{"formula": "slab model of the orthorhombic Pbcn ZrO2 (110) surface (free-standing, 4 cation layers)", "case": "indexed on a 5.0 × 5.6 × 5.2 Å cell, with 2 H2O taken up on each face per 39 Å² cell", "xc": "r2SCAN+rVV10", "remark": "not checked against measurements", "parent bulk phase energy with the monoclinic (P21/c) bulk set to zero [meV per cation]": 142.5}
{"formula": "gas-phase ion-pair formation e⁻ + InMe2(OH2) → InMe2⁻ + H2O⁺ + e⁻", "xc": "ωB97M-V//ωB97X-D3(BJ)", "remark": "not checked against measurements", "thermodynamic threshold energy at 0 K [eV]": 11.55}
{"formula": "γ-TiCu", "sg": "P4/nmm", "xc": "r²SCAN", "remark": "not checked against measurements", "aa component of the squared intraband plasma frequency, (ħω_p,aa)² [eV²]": 21.3, "cc component of the squared intraband plasma frequency, (ħω_p,cc)² [eV²]": 13.3}
{"formula": "bcc molybdenum", "case": "substitutional Fe dopant (Fe_Mo)", "xc": "r²SCAN", "remark": "the same calculation in PBEsol missed its lab check", "one third of the trace of the isotropic elastic dipole tensor, Tr(P)/3 (positive if the defect expands the lattice) [eV]": -4.9}
{"formula": "α-cristobalite SiO2(101) with 4.9 Si-CH3 per nm²", "case": "O atom (in O3; bonded to 2 O) of reacted O3 (turned into CH3O3 (with CH3 from the slab, on Si)), coverage 0.61 per nm²", "xc": "r2SCAN ΔSCF on r2SCAN+rVV10 geometries", "remark": "its lab check passed, but had no case like this; other products may be lower; less sure, as electrons probably drifted into a level that the hole pulls down", "O 1s XPS peak position on a binding-energy scale zeroed at the adsorbate-free surface's vacuum level and calibrated with one measured line [eV]": 540.01, "O 1s core-level shift with respect to the substrate line [eV]": 3.19, "final-state term of ΔE_B(O 1s) relative to the substrate peak [eV]": -0.45}
{"formula": "a bilayer of WSSe (S-W-Se from the bottom) on WSSe (Se-W-S from the bottom) in AbA AcA stacking", "case": "sites lettered from the bottom, anions in capitals", "xc": "LDA", "remark": "not checked against measurements", "total energy referenced to the AbA BaB-stacked structure [meV per unit cell]": 66.45, "perpendicular distance between facing atomic planes of neighbouring layers [Å]": 3.604}
{"formula": "gaseous SiF3(OSiH3)", "case": "name: trifluoro(siloxy)silane", "xc": "binary-encounter-Bethe (BEB) theory on Hartree-Fock orbitals with an ωB97M-V threshold", "remark": "not checked against measurements", "total electron-impact ionization cross section at 15 eV [Å²]": 0.518, "total electron-impact ionization cross section at 20 eV [Å²]": 1.77, "total electron-impact ionization cross section at 30 eV [Å²]": 4.91, "total electron-impact ionization cross section at 50 eV [Å²]": 8.04, "total electron-impact ionization cross section at 70 eV [Å²]": 9.18, "total electron-impact ionization cross section at 100 eV [Å²]": 9.51}
{"formula": "wurtzite GaN co-doped with Mg (12.5% of cation sites) and Hf (12.5% of cation sites)", "case": "stress-free, one quasi-random Ga36Mg6Hf6N48 cell", "xc": "GGA-PBEsol", "remark": "not checked against measurements", "clamped static relative permittivity perpendicular to the c axis": 10.64, "low-frequency dielectric constant for E ∥ c, clamped cell": 13.02}
{"formula": "rutile tin dioxide", "sg": "P4_2/mnm, no. 136", "case": "substitutional Ti on the Sn site (Ti_Sn), charge +1, spin 1/2, about C2v symmetry, nucleus: Ti with 6 O at 1.85 to 2.21 Å, part of the defect, 2.21 Å from the atom with the most spin", "xc": "r2SCAN on HSE06 geometries", "Voronoi spin population of the atom [electrons]": -0.023}
{"formula": "sylvanite (AgAuTe4)", "case": "r2SCAN structure, axes b < a < c", "xc": "r2SCAN + SOC", "remark": "without dispersion, so weakly bound layers or chains may lie too far apart; its Fermi surface is small, so slight doping could change this greatly; it has a gap, or nearly one, in some functional, so may be no metal", "ρ×λ figure of merit (constant mean free path, from the isotropic average of the conductivity tensor) [×10⁻¹⁶ Ω m²]": 1090}
{"formula": "low-density non-crystalline InGaZnO4 (mass density 5.24 g/cm³)", "case": "Ga atom (neighbours O at 1.80, 1.82, 1.91 and 1.92 Å; nearest metal In at 3.10 Å; 4.67 Å from the defect) at an O vacancy (charge +1; the missing O was bonded to 1 In, 1 Ga and 2 Zn; nearest metals In at 1.9 Å, Zn at 2.3 Å, Zn at 2.4 Å, Ga at 2.7 Å and Zn at 3.6 Å)", "xc": "HSE06 on r2SCAN geometries", "remark": "not checked against measurements; a learned potential made the glass; this method's Ga and In couplings were 30 to 70% too small in two measured radicals; the isotropic part lacks core polarization; this form is never the stable one in HSE06", "isotropic component of the ⁶⁹Ga hyperfine coupling tensor [MHz]": 85.6, "principal hyperfine parameter A_ii(⁶⁹Ga), smallest by absolute value [MHz]": 82.3, "principal ⁶⁹Ga HFCC (middle in magnitude) [MHz]": 82.7, "principal ⁶⁹Ga hyperfine coupling constant of largest magnitude [MHz]": 91.9}
{"formula": "H transfer from N2H4* to Me-amd* to form HMe-amd* and NH2NH* on Ru(10-11)", "case": "HMe-amd: N,N'-dimethylacetamidine, Me-amd: N,N'-dimethylacetamidinate", "xc": "r2SCAN+rVV10//rev-vdW-DF2", "remark": "the same calculation in rev-vdW-DF2 missed its lab check", "E_a relative to separately adsorbed reactants [eV]": 0.74}